Relaxed structures from a DFT study of Sb on Al's site at the Sb core of the 90° Shockley partial in AlSb (F-43m)

They can include metastable forms and reference structures, such as a clean host or a free molecule. Learned potentials proposed many of the starting structures, and made any amorphous part.

The defect in the dipole's cell (Al287Sb289, charge -2), relaxed in r2SCAN:
576
Lattice="21.3824 -21.4636 0.0156 23.9224 21.4636 -0.0279 0 0 17.4789" pbc="T T T"
Sb 22.256 -18.345 0.033
Al 24.75 -17.446 0.028
Sb 24.635 -14.77 0.014
Sb 17.09 -14.733 0.016
Al 19.614 -13.847 0.018
Sb 11.962 -11.176 0.016
Sb 19.568 -11.164 0.012
Al 22.093 -10.28 0.007
Sb 22.12 -7.6 0.005
Al 32.087 -6.829 0.004
Al 9.366 -6.678 0.018
Sb 32.114 -4.195 0.003
Sb 39.433 -4.053 0.019
Sb 9.271 -3.999 0.025
Al 34.573 -3.225 0.027
Al 4.173 -3.134 0.025
Al 19.779 -3.124 -0.003
Sb 41.613 -0.448 0.02
Al 39.074 0.461 0.019
Sb 38.623 3.129 0.003
Al 33.414 3.866 0.007
Al 41.139 4.047 -0.001
Al 18.127 4.094 -0.008
Sb 33.366 6.592 -0.001
Sb 18.201 6.749 -0.012
Sb 25.692 6.712 -0.013
Al 20.7 7.635 -0.013
Al 28.24 7.579 -0.01
Al 35.895 7.575 -0.006
Sb 20.717 10.302 -0.009
Sb 28.269 10.264 -0.006
Al 15.714 11.136 -0.008
Al 23.225 11.192 -0.011
Al 30.807 11.15 -0.003
Sb 15.682 13.79 0.005
Sb 30.77 13.84 -0.007
Sb 23.179 13.865 -0.006
Al 18.155 14.741 -0.003
Al 25.693 14.752 -0.007
Sb 25.58 17.427 -0.003
Al 20.523 18.338 0
Sb 34.175 -0.615 0.084
Sb 3.808 -0.464 0.116
Al 1.265 0.449 0.061
Al 8.658 0.424 0.071
Al 15.086 0.675 0.316
Al 12.726 0.661 1.405
Sb 13.314 -3.896 2.021
Al 26.425 0.482 2.035
Al 13.255 -6.602 2.118
Sb 11.944 3.171 2.058
Al 29.433 3.959 2.106
Al 7.072 4.072 2.147
Al 14.389 4.151 2.144
Al 9.48 7.635 2.119
Sb 18.497 -18.318 2.218
Al 21.006 -17.427 2.217
Sb 20.879 -14.75 2.203
Sb 28.371 -14.729 2.172
Al 23.389 -13.863 2.197
Al 15.81 -13.84 2.205
Sb 23.339 -11.188 2.19
Sb 30.83 -11.177 2.161
Sb 15.772 -11.148 2.192
Al 18.308 -10.259 2.199
Al 25.847 -10.29 2.188
Al 33.348 -10.342 2.178
Al 10.697 -10.245 2.205
Sb 33.328 -7.697 2.185
Sb 18.333 -7.574 2.202
Sb 25.863 -7.62 2.183
Sb 10.703 -7.529 2.199
Al 35.818 -6.798 2.201
Al 20.875 -6.695 2.192
Al 28.377 -6.749 2.172
Sb 28.462 -4.08 2.164
Sb 35.767 -4.149 2.206
Sb 5.49 -4.011 2.218
Sb 21.002 -4.015 2.197
Al 30.97 -3.213 2.187
Al 15.957 -3.069 2.159
Al 23.547 -3.114 2.174
Al 38.199 -3.146 2.211
Sb 31.603 -0.602 2.157
Sb 37.917 -0.472 2.232
Sb 23.871 -0.442 2.166
Al 35.353 0.358 2.199
Al 19.026 0.452 2.209
Al 42.814 0.476 2.2
Sb 34.795 3.018 2.183
Sb 4.614 3.108 2.197
Sb 19.296 3.127 2.179
Sb 26.838 3.131 2.152
Al 21.804 4.04 2.176
Al 37.313 4.009 2.193
Sb 21.923 6.717 2.175
Sb 29.523 6.657 2.166
Sb 37.205 6.699 2.18
Sb 14.456 6.791 2.173
Al 32.088 7.523 2.179
Al 16.964 7.621 2.175
Al 24.442 7.615 2.173
Sb 32.099 10.24 2.179
Sb 16.969 10.275 2.177
Sb 24.479 10.293 2.178
Al 19.461 11.186 2.177
Al 27.006 11.181 2.177
Sb 19.412 13.853 2.18
Sb 26.974 13.864 2.182
Al 21.908 14.754 2.179
Al 29.502 14.768 2.183
Sb 21.788 17.425 2.181
Al 24.28 18.325 2.179
Sb 23.951 20.999 2.195
Al 8.014 -3.052 2.251
Sb 16.537 -0.449 2.251
Al 5.111 0.451 2.278
Sb 7.712 -0.377 2.425
Sb 12.767 -0.409 3.936
Sb 14.499 -7.522 4.341
Al 12.156 -3.006 4.266
Sb 27.417 -0.49 4.297
Sb 15.556 3.112 4.308
Sb 30.707 3.118 4.339
Al 25.582 4.033 4.342
Al 10.742 4.114 4.269
Sb 25.707 6.714 4.35
Sb 10.727 6.769 4.289
Al 28.253 7.592 4.344
Sb 22.26 -18.34 4.405
Al 24.758 -17.441 4.398
Sb 24.635 -14.767 4.384
Sb 17.095 -14.739 4.39
Al 19.617 -13.853 4.39
Al 27.133 -13.868 4.373
Sb 11.958 -11.193 4.386
Sb 19.571 -11.173 4.38
Sb 27.08 -11.199 4.369
Al 22.094 -10.288 4.376
Al 29.583 -10.319 4.353
Al 14.487 -10.233 4.368
Sb 29.577 -7.664 4.36
Sb 22.12 -7.611 4.372
Al 32.091 -6.846 4.372
Al 17.062 -6.658 4.385
Al 24.639 -6.716 4.367
Al 9.447 -6.556 4.39
Sb 32.092 -4.209 4.376
Sb 39.449 -4.055 4.388
Sb 17.156 -3.969 4.393
Sb 24.751 -4.04 4.364
Sb 9.477 -3.823 4.398
Al 34.55 -3.273 4.395
Al 27.286 -3.19 4.357
Al 4.138 -3.143 4.392
Al 19.745 -3.105 4.377
Sb 34.275 -0.622 4.422
Sb 3.773 -0.47 4.397
Sb 20.123 -0.441 4.447
Sb 41.646 -0.445 4.397
Al 15.266 0.426 4.409
Al 1.24 0.45 4.4
Al 22.672 0.467 4.382
Al 39.119 0.475 4.394
Sb 23.039 3.132 4.358
Sb 38.624 3.133 4.387
Sb 8.249 3.248 4.363
Al 33.442 3.819 4.371
Al 18.055 4.017 4.356
Al 41.142 4.044 4.381
Sb 33.349 6.559 4.366
Sb 18.169 6.692 4.359
Al 13.221 7.64 4.354
Al 20.672 7.604 4.36
Al 35.89 7.554 4.367
Sb 13.212 10.283 4.355
Sb 20.699 10.279 4.363
Sb 28.295 10.285 4.354
Al 15.72 11.143 4.36
Al 23.208 11.178 4.362
Al 30.836 11.195 4.357
Sb 15.69 13.793 4.361
Sb 23.163 13.853 4.367
Sb 30.838 13.906 4.359
Al 18.164 14.741 4.368
Al 25.676 14.743 4.365
Sb 25.553 17.417 4.369
Al 20.537 18.338 4.372
Sb 30.163 0.277 4.47
Al 8.829 0.659 4.706
Al 11.187 0.651 5.788
Sb 11.921 3.164 6.435
Sb 15.768 -11.157 6.549
Sb 30.83 -11.193 6.532
Al 28.39 -6.717 6.543
Al 13.249 -6.604 6.547
Sb 21.002 -4.031 6.547
Sb 13.303 -3.895 6.54
Sb 19.269 3.116 6.546
Sb 26.826 3.136 6.53
Al 14.412 4.04 6.507
Al 21.793 4.023 6.54
Sb 14.443 6.707 6.522
Sb 21.918 6.703 6.542
Sb 29.511 6.681 6.531
Al 32.077 7.534 6.54
Al 9.485 7.615 6.489
Al 16.942 7.6 6.541
Al 24.441 7.599 6.537
Sb 32.094 10.247 6.54
Sb 16.957 10.264 6.547
Sb 24.475 10.278 6.542
Al 19.453 11.179 6.548
Al 27.002 11.162 6.54
Sb 26.963 13.843 6.543
Al 29.488 14.741 6.538
Sb 18.487 -18.328 6.603
Al 20.999 -17.434 6.593
Sb 20.876 -14.754 6.579
Sb 28.367 -14.728 6.572
Al 23.388 -13.864 6.571
Al 15.802 -13.848 6.569
Sb 23.341 -11.185 6.563
Al 10.695 -10.252 6.569
Al 18.305 -10.273 6.561
Al 25.85 -10.28 6.55
Al 33.342 -10.339 6.553
Sb 33.326 -7.698 6.56
Sb 18.337 -7.592 6.553
Sb 25.874 -7.605 6.553
Sb 10.701 -7.536 6.571
Al 35.825 -6.825 6.562
Al 20.876 -6.708 6.555
Sb 35.781 -4.183 6.561
Sb 5.464 -4.045 6.563
Sb 28.502 -4.036 6.555
Al 31.046 -3.224 6.602
Al 38.204 -3.157 6.574
Al 7.975 -3.076 6.564
Al 23.543 -3.127 6.552
Al 15.914 -3.036 6.601
Sb 23.884 -0.458 6.551
Sb 37.966 -0.479 6.576
Al 4.894 0.438 6.62
Al 35.445 0.411 6.557
Al 18.814 0.458 6.62
Al 26.399 0.486 6.561
Al 42.805 0.463 6.61
Sb 34.772 3.034 6.593
Sb 4.606 3.116 6.571
Al 29.405 3.994 6.552
Al 37.305 3.999 6.581
Al 7.074 4.075 6.575
Sb 37.198 6.689 6.557
Sb 19.407 13.849 6.557
Al 21.904 14.756 6.554
Sb 21.787 17.429 6.563
Al 24.282 18.331 6.561
Sb 23.979 21.011 6.587
Sb 7.382 -0.455 6.661
Sb 31.858 -0.649 6.801
Sb 16.207 -0.365 6.769
Sb 11.151 -0.437 8.3
Al 11.787 -3.036 8.628
Sb 34.311 -0.749 8.624
Al 10.754 4.1 8.631
Al 27.119 -13.839 8.744
Sb 27.071 -11.181 8.739
Al 14.491 -10.271 8.738
Al 22.085 -10.286 8.747
Al 29.579 -10.323 8.716
Sb 29.567 -7.67 8.727
Sb 14.529 -7.575 8.709
Sb 22.114 -7.606 8.745
Al 17.082 -6.695 8.741
Al 24.637 -6.709 8.738
Sb 17.211 -4.017 8.734
Sb 24.757 -4.031 8.738
Al 19.775 -3.126 8.739
Al 27.283 -3.129 8.727
Sb 20.147 -0.464 8.733
Sb 27.646 -0.463 8.687
Al 30.205 0.406 8.651
Al 22.672 0.464 8.729
Sb 8.313 3.112 8.728
Sb 23.03 3.128 8.727
Sb 30.682 3.063 8.708
Sb 15.642 3.261 8.728
Al 33.319 3.877 8.737
Al 25.575 4.029 8.728
Al 18.13 4.094 8.734
Sb 33.337 6.598 8.728
Sb 25.695 6.706 8.726
Sb 10.718 6.752 8.672
Sb 18.201 6.75 8.729
Al 13.224 7.603 8.705
Al 20.702 7.633 8.729
Al 28.241 7.575 8.729
Al 35.876 7.554 8.74
Sb 13.213 10.25 8.71
Sb 20.716 10.301 8.732
Sb 28.269 10.26 8.728
Al 15.712 11.143 8.733
Al 30.807 11.145 8.73
Al 23.226 11.189 8.73
Sb 15.674 13.798 8.748
Sb 30.77 13.836 8.729
Sb 23.178 13.862 8.735
Al 18.149 14.743 8.741
Al 25.693 14.748 8.734
Sb 25.579 17.423 8.739
Al 20.51 18.336 8.745
Sb 22.26 -18.347 8.779
Al 24.752 -17.447 8.77
Sb 17.071 -14.754 8.762
Sb 24.635 -14.771 8.756
Al 19.597 -13.859 8.762
Sb 11.954 -11.192 8.759
Sb 19.559 -11.175 8.752
Al 32.087 -6.883 8.759
Al 9.365 -6.679 8.757
Sb 32.117 -4.256 8.784
Sb 39.421 -4.056 8.774
Sb 9.271 -3.999 8.763
Al 34.59 -3.369 8.774
Al 4.172 -3.137 8.767
Sb 41.553 -0.457 8.778
Al 1.266 0.446 8.815
Al 8.661 0.423 8.81
Sb 38.591 3.072 8.768
Al 41.104 4.025 8.758
Sb 3.809 -0.467 8.861
Al 38.965 0.382 8.897
Al 15.091 0.675 9.057
Al 12.73 0.661 10.144
Sb 13.314 -3.896 10.761
Sb 11.945 3.17 10.797
Sb 20.874 -14.756 10.942
Sb 28.371 -14.734 10.911
Al 15.753 -13.898 10.944
Al 23.384 -13.865 10.937
Sb 15.746 -11.191 10.931
Sb 23.337 -11.189 10.929
Sb 30.827 -11.187 10.898
Al 33.353 -10.377 10.918
Al 18.285 -10.285 10.938
Al 25.844 -10.287 10.927
Al 10.694 -10.245 10.945
Sb 33.338 -7.741 10.927
Sb 18.321 -7.594 10.941
Sb 25.862 -7.615 10.923
Sb 10.703 -7.529 10.938
Al 20.864 -6.706 10.931
Al 28.375 -6.733 10.912
Al 13.254 -6.602 10.858
Sb 28.467 -4.06 10.909
Sb 20.993 -4.024 10.936
Al 30.982 -3.189 10.922
Al 15.958 -3.068 10.899
Al 23.536 -3.116 10.922
Sb 31.254 -0.512 10.89
Sb 23.868 -0.447 10.921
Al 26.422 0.465 10.881
Al 42.781 0.454 10.948
Sb 34.562 2.96 10.943
Sb 4.618 3.105 10.935
Sb 19.301 3.125 10.919
Sb 26.835 3.124 10.906
Al 37.2 3.866 10.936
Al 21.812 4.036 10.922
Al 29.426 3.979 10.911
Al 7.074 4.069 10.886
Al 14.39 4.15 10.883
Sb 37.138 6.596 10.922
Sb 21.927 6.713 10.916
Sb 29.513 6.671 10.913
Sb 14.457 6.79 10.913
Al 32.076 7.533 10.925
Al 9.479 7.627 10.857
Al 16.964 7.625 10.914
Al 24.449 7.609 10.917
Sb 32.096 10.247 10.917
Sb 16.966 10.28 10.917
Sb 24.481 10.288 10.917
Al 19.459 11.187 10.918
Al 27.009 11.175 10.918
Sb 19.407 13.853 10.923
Sb 26.976 13.858 10.921
Al 21.904 14.752 10.919
Al 29.504 14.763 10.922
Sb 21.781 17.421 10.923
Al 24.274 18.322 10.919
Sb 23.931 20.994 10.937
Sb 18.492 -18.333 10.958
Al 20.999 -17.432 10.957
Al 35.81 -6.801 10.956
Sb 35.793 -4.151 10.993
Sb 5.492 -4.015 10.956
Al 8.015 -3.053 10.989
Al 38.21 -3.07 10.958
Sb 37.542 -0.495 10.972
Sb 16.542 -0.449 10.992
Al 33.846 0.338 11.017
Al 5.117 0.449 11.017
Al 19.034 0.451 10.955
Sb 7.716 -0.378 11.164
Sb 12.768 -0.408 12.675
Al 12.157 -3.005 13.005
Al 38.982 0.391 13.022
Sb 15.556 3.113 13.049
Al 10.743 4.112 13.009
Sb 10.727 6.766 13.028
Sb 22.264 -18.344 13.138
Al 24.76 -17.443 13.134
Sb 17.076 -14.759 13.122
Sb 24.633 -14.771 13.12
Al 19.6 -13.864 13.124
Al 27.13 -13.874 13.11
Sb 11.958 -11.194 13.122
Sb 19.563 -11.183 13.117
Sb 27.074 -11.208 13.106
Al 22.086 -10.292 13.113
Al 29.577 -10.333 13.088
Al 14.483 -10.236 13.104
Sb 29.562 -7.682 13.094
Sb 22.116 -7.614 13.109
Sb 14.498 -7.524 13.079
Al 32.081 -6.891 13.094
Al 17.061 -6.66 13.123
Al 24.634 -6.709 13.104
Al 9.447 -6.555 13.128
Sb 32.077 -4.263 13.083
Sb 39.438 -4.051 13.126
Sb 17.156 -3.971 13.133
Sb 24.755 -4.034 13.1
Sb 9.478 -3.822 13.137
Al 4.139 -3.146 13.129
Al 19.744 -3.106 13.118
Al 27.278 -3.136 13.09
Sb 3.776 -0.473 13.132
Sb 27.573 -0.466 13.085
Sb 41.565 -0.454 13.125
Al 1.243 0.447 13.128
Al 15.266 0.427 13.148
Al 30.101 0.407 13.069
Al 22.685 0.461 13.14
Sb 23.046 3.128 13.105
Sb 30.677 3.054 13.108
Sb 38.592 3.078 13.107
Sb 8.25 3.247 13.103
Al 33.317 3.876 13.136
Al 18.056 4.017 13.094
Al 25.593 4.028 13.1
Al 41.106 4.022 13.101
Sb 33.336 6.597 13.123
Sb 18.17 6.692 13.097
Sb 25.711 6.71 13.098
Al 13.223 7.633 13.098
Al 20.673 7.603 13.099
Al 28.257 7.593 13.101
Al 35.877 7.552 13.103
Sb 13.214 10.274 13.103
Sb 20.7 10.278 13.102
Sb 28.296 10.286 13.1
Al 15.719 11.144 13.104
Al 23.21 11.177 13.101
Al 30.837 11.195 13.101
Sb 15.685 13.793 13.114
Sb 23.164 13.851 13.104
Sb 30.839 13.906 13.1
Al 18.156 14.748 13.109
Al 25.677 14.739 13.103
Sb 25.554 17.414 13.105
Al 20.524 18.34 13.11
Al 34.521 -3.317 13.179
Sb 20.13 -0.443 13.195
Al 8.831 0.658 13.445
Sb 34.084 -0.693 13.5
Al 11.188 0.651 14.529
Sb 31.445 -0.674 15.089
Sb 11.92 3.164 15.176
Al 14.412 4.04 15.248
Al 9.484 7.615 15.228
Sb 18.486 -18.329 15.317
Al 20.998 -17.436 15.32
Sb 20.873 -14.758 15.311
Sb 28.366 -14.729 15.31
Al 23.384 -13.87 15.307
Al 15.805 -13.843 15.304
Sb 15.771 -11.152 15.286
Sb 23.333 -11.193 15.3
Sb 30.829 -11.194 15.27
Al 18.307 -10.27 15.299
Al 25.841 -10.295 15.288
Al 33.34 -10.336 15.295
Al 10.697 -10.247 15.305
Sb 33.321 -7.694 15.299
Sb 18.34 -7.589 15.291
Sb 25.854 -7.625 15.288
Sb 10.702 -7.533 15.309
Al 28.367 -6.755 15.28
Al 35.819 -6.818 15.315
Al 20.879 -6.705 15.294
Al 13.25 -6.601 15.284
Sb 35.771 -4.176 15.341
Sb 28.441 -4.089 15.275
Sb 5.465 -4.045 15.302
Sb 21.008 -4.028 15.287
Sb 13.304 -3.893 15.279
Al 30.967 -3.296 15.269
Al 7.976 -3.076 15.303
Al 23.55 -3.12 15.288
Al 38.19 -3.149 15.311
Al 15.914 -3.036 15.339
Sb 23.92 -0.456 15.307
Sb 37.91 -0.473 15.307
Al 26.454 0.464 15.294
Al 42.803 0.462 15.299
Sb 4.606 3.116 15.309
Sb 19.268 3.116 15.285
Sb 26.845 3.127 15.288
Sb 34.774 3.061 15.298
Al 21.791 4.023 15.279
Al 29.432 3.986 15.289
Al 37.306 4.009 15.289
Al 7.074 4.075 15.314
Sb 14.442 6.707 15.268
Sb 21.918 6.704 15.281
Sb 29.515 6.677 15.291
Sb 37.203 6.699 15.287
Al 32.077 7.545 15.303
Al 16.942 7.597 15.279
Al 24.44 7.603 15.277
Sb 16.959 10.26 15.286
Sb 24.475 10.281 15.282
Sb 32.095 10.255 15.29
Al 19.453 11.179 15.287
Al 27.002 11.165 15.283
Sb 19.408 13.849 15.291
Sb 26.964 13.845 15.284
Al 29.489 14.742 15.279
Al 21.905 14.756 15.291
Sb 21.79 17.429 15.295
Al 24.284 18.332 15.295
Sb 23.978 21.011 15.308
Sb 7.383 -0.454 15.399
Al 4.895 0.438 15.355
Al 18.81 0.459 15.357
Sb 16.204 -0.364 15.508
Al 35.396 0.433 15.488
Sb 11.148 -0.438 17.041
Sb 14.534 -7.566 17.446
Al 11.786 -3.036 17.367
Sb 27.771 -0.471 17.414
Al 30.407 0.372 17.422
Sb 30.771 3.047 17.438
Al 10.753 4.102 17.372
Sb 10.717 6.755 17.414
Al 13.221 7.61 17.448
Al 27.12 -13.837 17.482
Sb 27.075 -11.178 17.477
Al 14.5 -10.259 17.474
Al 29.585 -10.317 17.455
Sb 29.577 -7.664 17.464
Al 17.087 -6.689 17.479
Al 24.643 -6.706 17.477
Sb 17.214 -4.013 17.473
Sb 24.768 -4.026 17.473
Al 27.297 -3.124 17.46
Sb 20.144 -0.461 17.47
Al 22.668 0.466 17.452
Sb 8.311 3.114 17.468
Sb 23.027 3.131 17.467
Sb 15.64 3.26 17.468
Al 25.571 4.037 17.453
Sb 13.21 10.261 17.456
